{"formula": "In4ScY3", "case": "(110)-oriented film, about 10 Å thick, with Ga for the outermost In", "xc": "LDA", "work function [eV]": 3.18}
{"formula": "Au2Sr3Ge2(001) surface", "sg": "#12", "case": "21.7 Å film", "xc": "optPBE-vdW", "work function [eV]": 3.18}
{"formula": "NbTi(110) surface", "sg": "#129", "case": "4.6 Å film", "xc": "r2SCAN", "work function [eV]": 4.41}
{"formula": "AlNb5(010) surface", "sg": "#65", "case": "13.6 Å film", "xc": "rev-vdW-DF2", "work function [eV]": 4.93}
{"formula": "Ir3Si(101) surface", "sg": "#140", "case": "10.9 Å film", "xc": "rVV10", "work function [eV]": 5.25}
{"formula": "LaPt3Al2", "sg": "Cmcm", "case": "(110) surface, 19.0 Å film", "xc": "r2SCAN+SOC", "work function [eV]": 3.72}
{"formula": "PtNi3", "sg": "R-3m", "case": "(10-10) surface, 4.5 Å film", "xc": "HSE06", "work function [eV]": 4.56}
{"formula": "Mn5V4Nb(110) surface", "sg": "#123", "case": "4.1 Å film", "xc": "PBEsol", "remark": "doubtful", "work function [eV]": 4.58}
{"formula": "D022 Ni3Ta(100) surface", "sg": "#139", "case": "5.4 Å film", "xc": "HSE06", "work function [eV]": 4.46}
{"formula": "PtAgCu2", "sg": "I4/mmm", "case": "(100) surface, 6.0 Å film", "xc": "r2SCAN", "work function [eV]": 4.89}
{"formula": "tantalum carbosulfide", "case": "neutral carbon vacancy in a sheet, 35-atom cell", "xc": "r2SCAN+SOC", "work function [eV]": 5.52}
{"formula": "La5P4S", "sg": "I4/mmm", "case": "(001) surface, 14.9 Å film", "xc": "PBEsol", "work function [eV]": 3.38}
{"formula": "BiPdMg2(110) surface", "sg": "#123", "case": "7.0 Å film", "xc": "r2SCAN", "work function [eV]": 3.89}
{"formula": "hcp elemental barium(10-10) surface", "sg": "#194", "case": "3.8 Å film", "xc": "LDA", "work function [eV]": 2.54, "measured": "Ba (Im-3m): work function = 2.5 eV (value at 0 K)"}
{"formula": "Pt2Nb3Ti4", "case": "(10-10)-oriented film, about 8 Å thick (on the ordered crystal's own axes), with Pd for the outermost Pt", "xc": "r2SCAN", "work function [eV]": 3.81}
{"formula": "Mo2Nb(001) surface", "sg": "#139", "case": "19.1 Å film", "xc": "r2SCAN", "work function [eV]": 3.81}
{"formula": "Ti2As(001) surface", "sg": "#139", "case": "21.1 Å film", "xc": "BEEF-vdW", "work function [eV]": 3.42}
{"formula": "HfZr2Co3", "sg": "P-3m1", "case": "(10-10) surface, 11.5 Å film", "xc": "r2SCAN", "remark": "doubtful", "work function [eV]": 3.57}
{"formula": "IrFe2(001) surface", "sg": "#12", "case": "17.5 Å film", "xc": "PBEsol", "work function [eV]": 5.11}
{"formula": "Fe5Ge(11-20) surface", "sg": "#164", "case": "6.0 Å film", "xc": "PBEsol", "work function [eV]": 4.94}
{"formula": "AgAuZr6(100) surface", "sg": "#139", "case": "6.7 Å film", "xc": "PBEsol", "work function [eV]": 3.89}
{"formula": "IrRuO4(110) surface", "sg": "#109", "case": "6.7 Å film", "xc": "optPBE-vdW", "work function [eV]": 6.01}
{"formula": "Ga2Pd7Sc(100) surface", "sg": "#139", "case": "8.0 Å film", "xc": "r2SCAN+SOC", "work function [eV]": 4.44}
{"formula": "Al2NiIr2Ru3(110) surface", "sg": "#123", "case": "3.9 Å film", "xc": "optB88-vdW", "work function [eV]": 4.81}
{"formula": "IrMnTi4", "case": "(110)-oriented film, about 8 Å thick, with Co for the outermost Ir", "xc": "HSE06", "work function [eV]": 4.16}
{"formula": "CoFeMn2", "case": "(11-20)-oriented film, about 7 Å thick, with Ni for the outermost Mn", "xc": "r2SCAN", "remark": "doubtful", "work function [eV]": 4.13}
{"formula": "TiVN", "sg": "P4/nmm", "case": "(100) surface, 4.5 Å film", "xc": "BEEF-vdW", "work function [eV]": 3.65}
{"formula": "InZr2(10-10) surface", "sg": "#194", "case": "8.7 Å film", "xc": "HSE06", "work function [eV]": 3.83}
{"formula": "Zn2AuLa3", "case": "(110)-oriented film, about 8 Å thick", "xc": "mBEEF", "work function [eV]": 3.10}
{"formula": "LiMoOsAl", "sg": "F-43m", "case": "(110) surface, 6.4 Å film", "xc": "PBEsol", "work function [eV]": 4.15}
{"formula": "Sc3Te4(001) surface", "sg": "#12", "case": "6.3 Å film", "xc": "HSE06", "work function [eV]": 4.76}
{"formula": "Al5Ir4Nb(110) surface", "sg": "#123", "case": "4.2 Å film", "xc": "PBEsol", "work function [eV]": 4.85}